HSE06 on r2SCAN geometries run on InGaZnO₄ (amorphous, low density, 5.24 g/cm³), O atom (bonded to 1 In, 1 Ga and 1 Zn; 3.06 Å from the defect) at an O vacancy holding one H (charge +1; as H on metal; the missing O was bonded to 2 In and 2 Zn; nearest metals In at 2.0 Å, Zn at 2.2 Å, In at 2.2 Å, Zn at 2.3 Å and Ga at 3.4 Å) (remark: such values missed their lab check; a learned potential made the glass) finished: ¹⁷O C_Q = 4.84 MHz
DD-r2SCAN run on monoclinic HfO₂, point defect As_Hf, total magnetic moment 1 μB for q = -2 and 0 μB for q = -3 (remark: one charge is never the lowest (negative U); the same atoms are lower as another defect; the host also self-traps holes; such values missed their lab check) finished: E_em^vert (h⁺ capture, initial q = -3) = 4.37 eV